Task: estimate the DFT-PBEsol result for L12 Zr3Al (remark: not checked against measurements).
Answer: electron-phonon coupling constant λ 0.399, transport electron-phonon coupling constant λ_tr 0.390 and logarithmic average phonon energy ω_log 16.9 meV

Q: What does CCSD(T)//PBE0-D3(BJ) give for the gas-phase reaction ZnMe(iBu) → ZnMe + iBu (remark: the same calculation in ωB97M-V missed its lab check)?
A: The bond dissociation enthalpy at 298 K is 309.0 kJ/mol.

Q: What does ωB97M-V/C-PCM//B3LYP-D4 with no outer waters give for the aqueous equilibrium [Pb(H2O)6]²⁺ + C2H2N3⁻ ⇌ [Pb(C2H2N3)(H2O)3]⁺ + 3 H2O (ligand, in any protonation state: 1,2,4-triazole) (remark: the same calculation in ωB97M-V/SMD missed its lab check)?
A: The log10 of the binding constant at 25 °C is 10.8.

Q: What does r2SCAN-D4//ωB97X-D3(BJ) give for the formation of the C2H4⁺/GeH2⁻ ion pair in electron collisions with free GeH2(C2H4) molecules (remark: not checked against measurements)?
A: The thermochemical threshold energy at 0 K is 9.88 eV.

Q: What does RPBE on rescaled r2SCAN geometries give for a free-standing (100) nanofilm (thickness 1.02 nm) of RuSi in Pm-3m, no. 221 (7 atomic layers thick, Si-terminated top and bottom, current in the [010] direction at 300 K) (remark: not checked against measurements; functionals differ widely on its moments)?
A: The ballistic conductance per width is 11.3 G₀/nm, the ballistic conductance per cross-sectional area is 0.850 ×10¹⁵ S/m², the ratio to the bulk's ballistic conductance per area is 1.91 and the ratio to the bulk's conductivity (at the same constant relaxation time) is 0.887.

Task: estimate the r2SCAN+rVV10 result for a surface O atom (bonded to H and Si, and to Ti of the adsorbate; donating an H bond to O; 0.4 Å below the adsorbate-free surface's top heavy atom; one of 2 alike) beside intact adsorbed TiI4 on amorphous SiO2 surface at a coverage of 4.1 OH per nm² (surface coverage 0.69 nm⁻²) (remark: one small patch, and a learned potential made the glass; the surface is metastable, as it has a lower form).
Answer: bond length O-H 0.99 Å, bond length O-Si 1.62 Å, bond length O-Ti (to the adsorbate) 2.26 Å and hydrogen-bond length from H to its acceptor (donated to O) 1.60 Å

Q: What does ωB97M-V//ωB97X-D3(BJ) give for gaseous CuCl(OH) (name: chloro(hydroxo)copper)?
A: The Cu 3d share of the extra electron's orbital in the relaxed anion is 61 %, the O 2p share of the extra electron's orbital in the relaxed anion is 28 %, the Cl 3p share of the extra electron's orbital in the relaxed anion is 10 % and the root-mean-square radius of the extra electron's orbital in the relaxed anion is 1.4 Å.

Task: estimate the DLPNO-CCSD(T)/CBS//B3LYP-D4 plus ωB97M-V/SMD solvation result for aqueous-phase HF attack cleaving the Hf–N linkage of the Hf(OH)3-NH2 cluster representing an oxidized hafnium nitride surface (3 additional explicit H₂O, etchant at 1 mol L⁻¹, path starting with binding of the new group at the metal center) (remark: this method missed its lab check; the change with temperature is unreliable; the metal has fewer neighbors than in many solids, so may react far more easily than its film; the metal may hold too few waters; ωB97M-V's barriers on metals are below measured ones).
Answer: log10 of the Eyring rate per bond in s⁻¹ (80 °C, 1 mol/L of etchant) 4.0

Q: What does ωB97M-V/SMD//B3LYP-D4 with no outer waters give for the aqueous-phase ligand exchange between [RuO(O2)(OH)2(H2O)] and H2O2 yielding [RuO(HO2)(O2)(OH)(H2O)] + H2O (ligand, in any protonation state: peroxide) (remark: not checked against measurements, and ωB97M-V/SMD's mean absolute error on binding constants is 8.1 log units; a ligand is largely a radical, so the oxidation state is only formal)?
A: The log10 of the equilibrium constant at 25 °C is 3.5 and the standard Gibbs energy of reaction at 25 °C is -20.0 kJ/mol.

Task: estimate the HISS result for P on O's site in monoclinic HfO2 in P21/c (on the O site with 3 Hf neighbours at a mean 2.08 Å, net spin 0 μB at charge +3 and 1 μB at charge +2, in a metastable form at charge +3) (remark: it has rearranged away from the named sites; one charge is never the lowest (negative U); this method missed its lab check).
Answer: transition level above valence band (+3/+2) 3.70 eV and transition level below conduction band (+3/+2) 2.87 eV

Q: What does DFT-r2SCAN give for P-doped Si3Ge (P-4m2, 6.25% of Ge sites substituted, 7.5×10²⁰ cm⁻³) (periodically doped ordered alloy, neutral impurities, r2SCAN cell parameters from before doping, excluding SOC) (remark: not checked against measurements)?
A: The band velocity relative to the undoped band's (corrected for the array's band folding, at the Fermi surface) is 0.98, the spectral weight kept by the unfolded band (at the Fermi surface) is 96 %, the share of the band on P (at the Fermi surface) is 3.8 % and the share of the band on the replaced atom before doping (at the Fermi surface) is 1.7 %.

Q: What does rev-vdW-DF2//r2SCAN+rVV10 give for the reaction In(OCH3)3* → In vacancy + In(OCH3)3(g) at a top In atom (originally bonded to 3 O and 3 F) on In2O3(111) (bixbyite, Ia-3, fluorinated surface, 3.4 F/nm²) (1.78 nm² surface cell) (remark: not checked against measurements)?
A: The desorption energy of the etch product is 6.28 eV.

Task: estimate the DFT-r2SCAN result for an In atom (neighbours O at 2.05, 2.07, 2.13 and 2.14 Å; H at 2.00 Å; nearest metal In at 3.30 Å; 2.0 Å from the defect) at interstitial H (charge -1; as H on metal; nearest metals In at 2.0 Å, In at 2.0 Å, In at 2.3 Å, Zn at 3.0 Å and Zn at 3.0 Å) in amorphous oxide with a metal composition of In:Ga:Zn = 4:2:3 (remark: not checked against measurements; a learned potential made the glass; usually not the lowest form at this charge; includes a lasting rearrangement of the glass; without the cell's charged background, about 0.2 eV higher per unit of positive charge; with the core hole its sign may differ).
Answer: initial-state In 1s binding-energy shift (relative to its element's mean in the defect-free film) 0.01 eV and initial-state In 1s binding-energy shift (relative to the same atom without the defect) -0.31 eV

Task: estimate the ωB97M-V//ωB97X-D3(BJ) result for gaseous FeBr(CO)⁻ (anion of: bromo(carbonyl)iron) (remark: spin-contaminated).
Answer: ground-state spin multiplicity 3

Q: What does harmonic transition-state theory on rev-vdW-DF2 give for the elementary step SiH3F* → SiH2F* + H* on the Si-terminated (011) surface of PtSi (axes b < a < c) (remark: this method missed its lab check on barriers)?
A: The log10 of the forward rate constant in s⁻¹ (200 °C) is 7.9, the log10 of the forward rate constant in s⁻¹ (300 °C) is 8.6, the log10 of the forward rate constant in s⁻¹ (400 °C) is 9.0, the log10 of the backward rate constant in s⁻¹ (300 °C, per site at unit coverages) is -1.4 and the log10 of the reaction probability per collision from the gas (300 °C) is -4.2.

Task: estimate the DFT-r2SCAN result for a Pt dopant on a Hf site (PtHf) in HfN in Fm-3m, no. 225.
Answer: Bader charge of Pt -0.17 e, magnetic moment of Pt 0.0 μB, relaxation volume 6.3 Å³, shortest Pt-N distance 2.06 Å and shortest Pt-Hf distance 2.57 Å

Task: estimate the RPBE on r2SCAN+rVV10 geometries result for a ferroelectric Pca2_1 HfO2(001) film sandwiched between O-terminated IrO2(100) electrodes under short-circuit conditions (8 cation planes thick, rutile IrO2 strained to fit the film, abrupt single-domain model, polarization counted from cubic fluorite) (remark: the same calculation in HSE06 missed its lab check; the electrode is strained by up to 5.1%; the film became distorted at an interface).
Answer: electron barrier (interface that the polarization points away from) 3.60 eV, electron barrier (interface that the polarization points toward) 1.82 eV, hole barrier (interface that the polarization points away from) 0.93 eV and hole barrier (interface that the polarization points toward) 2.72 eV

Task: estimate the HSE06-D3//r2SCAN+rVV10 result for Cl2/Si(100)-(2×1)-F (one F bonded to each dimer atom) (not dissociated, surface concentration 0.85E14 cm-2) (remark: not checked against measurements; at best metastable, as a reacted form is lower in r2SCAN+rVV10).
Answer: adsorption energy (negative if bound) -0.20 eV

Q: What does r2SCAN + harmonic transition-state theory give for a Si DB backed by three N atoms near the interface of Si3N4 with the polar faces of Al0.25Ga0.75N (5.1 Å into the amorphous Si3N4 from interface 2, the N face, (000-1), of Al0.25Ga0.75N against Si3N4, total charge +1, reaction: Si-H + H on an anion → bare Si + H2) (remark: one path at one site in one model; the H2 is bound to the site; only H's modes are counted; no tunnelling; not checked against measurements)?
A: The kinetic isotope effect on the reverse rate, hydrogen over deuterium (at 125 °C) is 1.5 and the kinetic isotope effect on the reverse rate, hydrogen over deuterium (at 400 °C) is 1.7.

Q: What does rev-vdW-DF2 give for the reaction Ir(EtCp)(cod)* + H* → Ir(cod)* + EtCpH* on Ir(111) (EtCpH: 1-ethylcyclopentadiene, cod: 1,5-cyclooctadiene) (remark: this method puts whole depositions too far uphill)?
A: The reaction energy (each species adsorbed separately) is -2.45 eV.

Task: estimate the ωB97X-D3(BJ) result for gaseous Ir(dmae)⁻ (quartet, anion of: (2-dimethylaminoethoxo)iridium) (remark: a ground state's spin is unsure).
Answer: Hirshfeld charge on the Ir atom -0.51 e, Hirshfeld charge on the 2-dimethylaminoethoxo ligand -0.49 e, Hirshfeld spin population on the Ir atom 2.70 and Hirshfeld spin population on the 2-dimethylaminoethoxo ligand 0.30

Q: What does rev-vdW-DF2 give for AlH(CH3) adsorbed on Al-terminated θ-CuAl2(001) precovered with 15.7 Al per nm² (surface cell area 1.46 nm²) (remark: this method missed its lab check on clean surfaces)?
A: The formation energy (against Al(s) and CH4(g)) is 0.17 eV and the change in adsorption energy from the clean surface (positive if weaker) is 0.17 eV.

Task: estimate the LAK on r2SCAN geometries result for a Zn atom (bonded to 4 O at 1.91 to 2.07 Å) in a-InGaZnO4 (cooling rate 270 K/ps) (quenched structure 2, no defects) (remark: such values missed their lab check; a learned potential made the glass; the sign means little, as η is near 1).
Answer: quadrupole coupling C_Q of ⁶⁷Zn 23.6 MHz

Q: What does B2GP-PLYP-D3(BJ)//ωB97X-D3(BJ) give for gaseous HfCpF3 (name: (cyclopentadienyl)trifluorohafnium) (remark: not checked against measurements; the ion is at best metastable; a dipole-bound anion wouldn't show in this basis)?
A: The adiabatic electron affinity is -0.15 eV.